Calculated properties

Crystal & Symmetry & System & Theory & Result \\
\hline
ordered Si2.5Ge0.5P4 & R-3m, rhombohedral & - & PBEsol & average DOS within approximately ±0.4 eV of the Fermi level 0.376 states/eV per atom; highest Gamma-point phonon wavenumber of the calculated cell 438.9 cm-1; ΔE_mix vs. Fd-3m Ge3P4 and Fd-3m Si3P4 11.18 meV per atom \\
KCuCl2 (potassium copper chloride) & R-3m, rhombohedral & +2% biaxial strain in the (0001) plane & r2SCAN & ΔE vs. the undeformed cell 0.844 meV per atom; mean biaxial stress (tension positive) 0.190 GPa \\
NbTaAu2Ag4S8 & P-4m2, tetragonal & -3% biaxial strain in the (001) plane & r2SCAN+SOC & ΔE vs. the undeformed cell 9.981 meV per atom; mean biaxial stress (tension positive) -2.092 GPa \\
RhCaGeSi2 & I4mm, tetragonal & - & LDA+SOC & mean atomic volume 17.3 Å3/atom \\